Computed values

| compound | symmetry | system | method | remark | result |
|---|---|---|---|---|---|
| In3GaAl3N7 | R3m | neutral Al vacancy (site 2 of 3), 42-atom cell | LDA | doubtful: the moment doesn't fit the electron count, so bands are partly filled on this k-mesh | net spin magnetisation per cell 2.75 Bohr magnetons; maximum atom-resolved spin moment 0.741 Bohr magnetons |
| GePdS2Se | #12 | P-on-S substitution (2-fold site), 1 of 12 replaced | LDA | - | net spin magnetisation per cell 0.999 Bohr magnetons; maximum atom-resolved spin moment 0.284 Bohr magnetons |
| pyrite-type PbO2 | Pa-3 | Ga substituting for Pb, 1 in 8 | HSE06 | doubtful: the moment doesn't fit the electron count, so bands are partly filled on this k-mesh | net spin magnetisation per cell 1.25 Bohr magnetons; maximum atom-resolved spin moment 0.207 Bohr magnetons |
| GeSe6Ti | #2 | Y-on-Ti substitution, 1 of 4 replaced | rVV10 | doubtful | net spin magnetisation per cell 0.441 Bohr magnetons; maximum atom-resolved spin moment 0.059 Bohr magnetons |
| AlSb | F-43m | W substituting for Al, 1 in 27 | LDA | doubtful | net spin magnetisation per cell 0.239 Bohr magnetons; maximum atom-resolved spin moment 0.171 Bohr magnetons |
| O6SbScZn2 | #146 | neutral missing Sc atom, 40-atom supercell | r²SCAN | - | net spin magnetisation per cell 3 Bohr magnetons; maximum atom-resolved spin moment 0.273 Bohr magnetons |
| AlN7Sc5Y | #8 | neutral missing Sc atom (site 3 of 5), 42-atom supercell | LDA | doubtful | net spin magnetisation per cell 1.004 Bohr magnetons |
| LiAgCl2 | I-42d | neutral Li vacancy, 32-atom cell | r²SCAN | - | net spin magnetisation per cell 1 Bohr magnetons; maximum atom-resolved spin moment 0.121 Bohr magnetons |
| S3Sc2 | #70 | Ru-on-Sc substitution (site 2 of 2), 1 of 16 replaced | PBEsol | - | net spin magnetisation per cell 1 Bohr magnetons; maximum atom-resolved spin moment 0.607 Bohr magnetons |
| scheelite-type BaMoO4 | I41/a | Lu substituting for Mo, 1 in 4 | r²SCAN | - | net spin magnetisation per cell 3 Bohr magnetons; maximum atom-resolved spin moment 0.738 Bohr magnetons |
| Si2N2O | Cmc21 | Co substituting for Si, 1 in 16 | LDA | - | net spin magnetisation per cell 4.995 Bohr magnetons; maximum atom-resolved spin moment 2.865 Bohr magnetons |
| Ge9Si5 | Cm | neutral Si vacancy (site 4 of 5), 42-atom cell | LDA | doubtful | net spin magnetisation per cell 0.001 Bohr magnetons |
| ordered W0.75Mo0.25Se0.75Te1.25 | #8 | Ta-on-W substitution (site 2 of 3), 1 of 6 replaced | PBEsol | doubtful | net spin magnetisation per cell 0.000 Bohr magnetons; maximum atom-resolved spin moment 0.000 Bohr magnetons |
| ordered In0.75Ga0.125Al0.125N | #6 | neutral missing In atom (site 4 of 6), 32-atom supercell | PBEsol | doubtful: the moment doesn't fit the electron count, so bands are partly filled on this k-mesh | net spin magnetisation per cell 2.867 Bohr magnetons; maximum atom-resolved spin moment 0.580 Bohr magnetons |
| AsCs3Fe3Li3S5 | #1 | intermediate defect pair | PBEsol | doubtful: the moment doesn't fit the electron count, so bands are partly filled on this k-mesh | net spin magnetisation per cell 19.55 Bohr magnetons; maximum atom-resolved spin moment 3.071 Bohr magnetons |
| Ba2Mn2As2O | C2/m | Cl substituting for O, 1 in 4 | LDA+U | doubtful | net spin magnetisation per cell 0.000 Bohr magnetons; maximum atom-resolved spin moment 4.489 Bohr magnetons |
| M-O4TaY | #15 | Mn-on-Ta substitution, 1 of 4 replaced | MS1 | - | net spin magnetisation per cell 1.999 Bohr magnetons; maximum atom-resolved spin moment 1.649 Bohr magnetons |
| Fe2Ni3Pd3 | #47 | Zn-on-Ni substitution (site 2 of 3), 1 of 12 replaced | PBEsol | doubtful | net spin magnetisation per cell 35.84 Bohr magnetons |
| InSiTe3 | P-31m | Rh substituting for Te, 1 in 18 | rVV10 | - | net spin magnetisation per cell 0.920 Bohr magnetons; maximum atom-resolved spin moment 0.361 Bohr magnetons |
| Ca2F11Ni2O | #1 | intermediate defect pair | r²SCAN | doubtful | net spin magnetisation per cell 2 Bohr magnetons; maximum atom-resolved spin moment 0.869 Bohr magnetons; energy of the pair relative to the two isolated defects -2.464 eV |
| Br3RbTl | #148 | Ba-on-Rb substitution, 1 of 6 replaced | HSE06 | doubtful | net spin magnetisation per cell 0.500 Bohr magnetons; maximum atom-resolved spin moment 0.149 Bohr magnetons |
| Br6Ca2Mn | #162 | neutral missing Br atom, 27-atom supercell | r²SCAN | - | net spin magnetisation per cell 14 Bohr magnetons; maximum atom-resolved spin moment 4.620 Bohr magnetons |
| CrF6Li2 | #136 | Zn-on-Li substitution, 1 of 8 replaced | PBEsol+U | - | net spin magnetisation per cell 9 Bohr magnetons; maximum atom-resolved spin moment 2.562 Bohr magnetons |
| Al2As7GaIn4 | #8 | neutral missing As atom (site 4 of 7), 42-atom supercell | PBEsol | doubtful | net spin magnetisation per cell 0.216 Bohr magnetons; maximum atom-resolved spin moment 0.022 Bohr magnetons |
| gamma-Ba4O9Ta2 | #176 | Cs-on-Ba substitution (site 2 of 3), 1 of 8 replaced | r²SCAN+D3(BJ) | - | net spin magnetisation per cell 1 Bohr magnetons; maximum atom-resolved spin moment 0.117 Bohr magnetons |
| ordered SiS0.5Se1.5 | #8 | As-on-Se substitution (site 3 of 3), 1 of 18 replaced | rVV10 | - | net spin magnetisation per cell 1 Bohr magnetons; maximum atom-resolved spin moment 0.334 Bohr magnetons |
| Al2Ca2O5 | #69 | Pb-on-Al substitution (4-fold site), 1 of 8 replaced | AK13 | - | net spin magnetisation per cell 1 Bohr magnetons; maximum atom-resolved spin moment 0.219 Bohr magnetons |
| BaO9Si4 | #188 | Co-on-Si substitution (6-fold site), 1 of 8 replaced | TASK | - | net spin magnetisation per cell 5 Bohr magnetons; maximum atom-resolved spin moment 3.419 Bohr magnetons |
| Rb2CaMgSb2 | P-4m2 | neutral Rb vacancy, 24-atom cell | PBEsol+D3(BJ) | doubtful: the moment doesn't fit the electron count, so bands are partly filled on this k-mesh | net spin magnetisation per cell 0.679 Bohr magnetons; maximum atom-resolved spin moment 0.050 Bohr magnetons |
| Ba3NiO4 | #167 | As-on-Ni substitution, 1 of 4 replaced | PBEsol | - | net spin magnetisation per cell 5 Bohr magnetons; maximum atom-resolved spin moment 1.144 Bohr magnetons |
| GeO4V | #82 | neutral missing vanadium atom, 30-atom supercell | HLE16 | - | net spin magnetisation per cell 0.002 Bohr magnetons; maximum atom-resolved spin moment 0.001 Bohr magnetons |
| cristobalite O2Si | #92 | Cd-on-Si substitution, 1 of 8 replaced | PBEsol+SOC | - | net spin magnetisation per cell 2 Bohr magnetons; maximum atom-resolved spin moment 0.401 Bohr magnetons; largest orbital moment magnitude on any atom 0.017 Bohr magnetons |